First-principles data

| Compound | Space group | System | Theory | Remark | Result |
|---|---|---|---|---|---|
| amorphous quaternary In-Ga-Zn-O oxide, In:Ga:Zn = 4:1:1 by atom count | - | - | HISS | a learned potential made the glass; larger cells give narrower gaps | calculated Eg with tail states 3.11 eV |
| Si | - | B_Si–Fᵢ center, energetically preferred configuration in each charge state | r2SCAN | - | lowest eigenvalue of the elastic dipole tensor in charge state 0 (positive for lattice expansion) -7.7 eV; intermediate eigenvalue of the elastic dipole tensor in charge state 0 (positive for lattice expansion) -7.0 eV; maximum eigenvalue of the elastic dipole tensor Pij for q = 0 (positive = expansive) 5.7 eV |
| gas-phase reaction Zr(N(CH3)2)4 + cyclo[NHSiH2NHSiH2] → Zr(NHSiH2NHSiH2N(CH3)2)(N(CH3)2)3 | - | second reactant: a molecular model of a silazane ring of two Si; surface modeled: silicon nitride | transition-state theory with Eckart tunneling on PW6B95-D3(BJ)//ωB97X-D3(BJ) | not checked against measurements; a structure keeps a stray imaginary mode; overstated, as the saddle lies below the reactants | log10 of the high-pressure-limit rate constant (cm³ molecule⁻¹ s⁻¹) at 100 °C -9.6; log10 of the high-pressure-limit rate constant (cm³ molecule⁻¹ s⁻¹) at 200 °C -9.7; log10 of the high-pressure-limit rate constant (cm³ molecule⁻¹ s⁻¹) at 300 °C -10.4; log10 of the high-pressure-limit rate constant (cm³ molecule⁻¹ s⁻¹) at 400 °C -11.3 |
| gaseous AlCl(NH2)⁺ | - | singlet, cation of: amidochloroaluminium | ωB97X-D3(BJ) | - | ZPE 0.734 eV; lowest harmonic vibrational frequency 150 cm^-1; highest harmonic frequency 3656 cm^-1 |
| GaP | - | As_Ga, neutral charge state, defect density 1×10²⁰ cm⁻³ | r²SCAN + T-matrix and Boltzmann transport | this method missed its lab check | lattice thermal conductivity at 300 K with defect scattering from the mass difference only 103 W/m-K; phonon thermal conductivity at 300 K with defect-induced force-constant changes but no mass difference 27.7 W/m-K |
| ZnInGaO4 | R3m | As on In's site, ordered model, charge +2, no free-carrier scattering, 1e20 defects/cm³, averaged over directions | r²SCAN + T-matrix and Boltzmann transport | this method missed its lab check on dopants that give free carriers; the real, disordered material conducts heat much less well | lattice thermal conductivity at 300 K with defect scattering from the mass difference only 24.2 W/m-K |
| amorphous phase of In-Ga-Zn-O with 1:2:1 cation stoichiometry | - | O atom (bonded to 1 In, 2 Ga and 1 Zn; 3.38 Å from the defect) at an O vacancy holding one H (charge -1; as H on metal; the missing O was bonded to 1 In and 2 Ga; nearest metals Ga at 1.9 Å, In at 2.5 Å, Ga at 2.7 Å, In at 3.0 Å and In at 3.6 Å) | r2SCAN | such values missed their lab check; a learned potential made the glass; metals trap two of the electrons, and in HSE06 such forms are almost never as stable as charge +1; includes a lasting rearrangement of the glass | C_Q(¹⁷O) 1.17 MHz; EFG asymmetry parameter η 0.56 |
| 4H-SiC | P63mc | B on C's site next to interstitial F, 4H polytype, charge 0, Cs symmetry, local vibrational mode: the 2nd highest of 2, in a phonon gap | r2SCAN | its lab check passed, but had no case like this | change in harmonic wavenumber when the defect's boron-11 atom is replaced by boron-10 8.3 cm^-1; isotope shift of the harmonic wavenumber (¹³C in place of ¹²C at a nearby C) -7.7 cm-1 |
| Cl in place of one Si atom 3.1 Å below the Ni-terminated δ-Ni2Si(100) surface | - | axes b < a < c | r²SCAN+rVV10 on rescaled rev-vdW-DF2 geometries | the same calculation in rev-vdW-DF2 missed its lab check on pure metals; reference state: metastable, as a structure with a displaced host atom lies lower | segregation energy E_seg with respect to the same type of site at a depth of 3.5 Å (negative if this site is favoured) 0.23 eV |
| the reaction Ru(C6H6)(chd)* + O* → Ru(C6H6)* + cyclo[CH(O)CH2CH2CHCHCH]* on Ru(10-15) | - | chd: 1,3-cyclohexadiene | r²SCAN+rVV10//rev-vdW-DF2 | this method puts whole depositions too far uphill | reaction energy for separately adsorbed reactants and products -0.79 eV |
| Ti(SH)₃⁻(g) → Ti(SH)₂(g) + SH⁻(g) | - | - | ωB97M-V//ωB97X-D3(BJ) | not checked against measurements | fragmentation energy at 0 K 2.97 eV |
| bixbyite In₂O₃(111) fluorinated to 3.4 bridge-bonded F atoms nm⁻² | - | surface In atom (bonded to 5 O; 1.5 Å below the surface's top heavy atom; one of 6 alike) | PBEsol ΔSCF on r²SCAN+rVV10 geometries | its lab check passed, but had no case like this | ΔBE(In 3d5/2) vs. the substrate peak 0.46 eV |
| slab model of the orthorhombic Pca21 HfO₂ (001) surface (free-standing, 6 cation layers) | - | polar c axis, 1×2 cell, 2 OH⁻ on the P+ face and 2 H⁺ on the P− face, 2 Lu_Hf + 1 V_O per 52 Å² cell, Lu in the outermost cation layer of the P+ face | one-shot HSE06 on r²SCAN+rVV10 orbitals and geometries | not checked against measurements; includes a lasting rearrangement of the host | solution energy (taking up bixbyite Lu2O3 and giving off monoclinic HfO2) -0.060 eV per Lu |
| low-cristobalite SiO₂ (101) facet terminated by single silanols at 4.9/nm² | - | O atom (in C3H11HfO3Si; bonded to H and Hf; accepting an H bond from O; one of 2 alike) of the adsorbed product of the step Hf-O-H* + SiMe3(NMe2) → Hf-O-SiMe3* + HNMe2 (earlier: HfCl4 binds at O-H and loses Cl as HCl, then H2O replaces the grafted group's Cl with OH, releasing HCl (three times)), θ = 0.61 nm⁻² | r²SCAN ΔSCF on r²SCAN+rVV10 geometries | its lab check passed, but had no case like this; the product may have lower forms | BE(O 1s) relative to E_vac of the surface prior to adsorption (single-line experimental calibration) 537.64 eV; ΔBE(O 1s) vs. the substrate peak -0.33 eV; O 1s BE shift from the substrate line (initial-state part only) -0.30 eV; O 1s XPS shift due to final-state effects, measured from the substrate's own peak -0.03 eV |
| Σ13 (001) twist grain boundary in fcc Cu | - | - | RPBE | not checked against measurements | work of separation per unit area 1.92 J/m2 |
| reaction CH2* → CH* + H* on Si-terminated ZrSi2(021) (axes c < a < b) | - | - | RPBE//rev-vdW-DF2 | - | forward barrier Ea,fwd, referenced to the adsorbed reactant 0.88 eV |
| the gas-phase dissociative electron attachment e⁻ + ZrClBr2 → ZrClBr⁻ + Br | - | - | CCSD(T)//ωB97X-D3(BJ) | not checked against measurements; a ground state's spin is unsure | thermochemical threshold at 0 K 2.97 eV |
| amorphous InZnO_x (In/Zn = 5/1) | - | O atom (bonded to 3 In; 3.85 Å from the defect) at interstitial H (charge +1; as a hydroxyl; nearest metals In at 2.5 Å, In at 2.7 Å, In at 2.8 Å, In at 2.8 Å and In at 2.9 Å) | r2SCAN | such values missed their lab check; a learned potential made the glass | C_Q(¹⁷O) 5.12 MHz; EFG asymmetry parameter η 0.21 |
| C | Fd3̄m, #227 | extrinsic stacking fault (ESF) on (111) | PBEsol on r²SCAN geometries | not checked against measurements | planar fault energy 203 mJ/m² |
| slab model of the orthorhombic Pca21 HfO₂ (001) surface (free-standing, 2 cation layers) | - | polar axis [001], 2 H₂O added to each side of the 26 Å² surface cell, positive and negative refer to the as-cut polarization | HSE06 on r²SCAN+rVV10 geometries | not checked against measurements; the film left that phase as it relaxed, and what it became depends on the search; sensitive to the arrangement of H; the k-mesh can miss a band edge | IE (positive polar face) 5.75 eV; ionisation energy at the polarisation's negative face 5.75 eV; Eea (positively polarised face) 0.71 eV; χ (P⁻ surface) 0.71 eV; calculated energy gap (counting any surface states) 5.04 eV |
| gas-phase reaction Ti(SMe)4 → Ti(SMe)3 + SMe | - | - | PBE0-D3(BJ) | not checked against measurements | bond dissociation enthalpy, ΔH_298 282.7 kJ mol⁻¹; ΔS(298 K, 1 bar) for the reaction 160 J/(mol K) |
| hcp Ru(0001) / 3.5 O atoms per nm² / fcc Rh(111) junction | - | stacking listed from the bottom, up to 0.3% strain, close-packed rows aligned | PBEsol + Landauer transport | the same calculation in r2SCAN missed its lab check on sharp joins of pure metals; an idealized interface; a lower structure may exist | specific resistance (resistance × area) 0.416 fΩ m²; average electron reflection coefficient, incident from the bottom Ru 37.6 %; mean electron reflectivity seen from the upper Rh 51.0 %; Landauer conductance per unit area 1.064 ×10¹⁵ S/m² |
| O-loss channel forming OsO₂⁻ in DEA to gaseous OsO₃ | - | - | PBE0-D3(BJ)//ωB97X-D3(BJ) | not checked against measurements | thermochemical threshold at 0 K 3.21 eV |
| amorphous InGaO_x (In/Ga = 1/5) | - | O atom (of a hydroxyl; neighbours Ga at 1.83 Å (which has 4 O), Ga at 2.16 Å (4 O); H at 0.976 Å; 0.98 Å from the defect) at an O vacancy holding two H (charge +2; as one H on metal and a hydroxyl; the missing O was bonded to 3 Ga; nearest metals Ga at 2.0 Å, Ga at 2.2 Å, Ga at 2.6 Å, Ga at 3.2 Å and Ga at 3.4 Å) | LAK on r²SCAN geometries | such values missed their lab check; a learned potential made the glass; the sign means little, as η is near 1 | C_Q(¹⁷O) 6.72 MHz; EFG asymmetry parameter η 0.91 |